Formula & Space group & Theory & Enthalpy of formation [eV/atom] \\
\hline
C28H28P6 & P-1, no. 2 & r2SCAN+rVV10 & 0.00 \\